Simulation summary

Formula & System & Method & Remark & Result \\
\hline
product complex of the gas-phase protolysis Mo(N(CH3)2)4 + CH3OH → Mo(N(CH3)2)3(CH3O) + HN(CH3)2 & singlet spin state & ωB97X-D3(BJ) & - & entropy with respect to the infinitely separated reactants (298 K, 1 bar) -163.8 J/(mol K); Hirshfeld charge of the first reactant fragment 0.15 e \\
TiN (100), bare & reaction HfCl4 → HfCl3* + Cl* at a full inhibitor layer of pyridine (bound by pyridine → C5H4N* + ½ H2; 4.5 per nm²), less one molecule per cell,, lateral cell area: 1.78 nm² & r2SCAN+rVV10 & an unconfirmed saddle; other bonds change too & Hf–Cl distance between the reacting atoms in the transition state 3.52 Å; Hf–N distance between the reacting atoms in the transition state 3.19 Å; Cl–Ti distance between the reacting atoms in the transition state 2.38 Å \\
amorphous InGaZnO4 cooled from the melt at 3 K/ps & In atom (bonded to 6 O; 3.94 Å from the defect) at an O vacancy (charge 0; the missing O was bonded to 2 In and 1 Ga; nearest metals Ga at 1.6 Å, In at 1.8 Å, In at 2.4 Å, Ga at 3.3 Å and Zn at 3.4 Å) & DFT-r2SCAN & such values missed their lab check, which had only other elements; a learned potential made the glass & ¹¹⁵In NQCC (C_Q) 149 MHz; quadrupolar asymmetry 0.27 \\
the reaction TiCl4* → TiCl3* + Cl* on Si-terminated C54-TiSi2(111) precovered with 5.9 Cl per nm² & 1.36 nm² cell & r2SCAN+rVV10//rev-vdW-DF2 & the same calculation in rev-vdW-DF2 missed its lab check on clean surfaces' barriers; the surface itself rearranges & transition-state level on the energy profile, with the gas-phase reactant as zero 0.09 eV; E_TS(covered) − E_TS(clean), both relative to the gas phase 0.61 eV \\